Q: What does r²SCAN give for Sr<sub>2</sub>ZnSi<sub>3</sub> (space group Fmmm)?
A: The relative spread of the superconducting gap over the Fermi surface (r2SCAN, with any SOC correction) is 73 %, the intrinsic London penetration depth from r²SCAN, with any correction for spin-orbit coupling is 82 nm, the r2SCAN superconducting coherence length in the clean limit, including any spin-orbit correction is 49 nm, the λ × mean-squared phonon energy from r2SCAN (SOC correction included, if any) is 279 meV² and the α²F-weighted log-average phonon energy from r2SCAN, including any correction for SOC is 13.6 meV.

Q: What does r²SCAN give for Ti<sub>6</sub>O (space group P-31c)?
A: The relative spread of the superconducting gap over the Fermi surface (r2SCAN, with any SOC correction) is 122 %, the intrinsic London penetration depth from r²SCAN, with any correction for spin-orbit coupling is 110 nm, the r2SCAN superconducting coherence length in the clean limit, including any spin-orbit correction is 228 nm, the λ × mean-squared phonon energy from r2SCAN (SOC correction included, if any) is 236 meV² and the logarithmically averaged phonon energy ħω_log is 16.4 meV.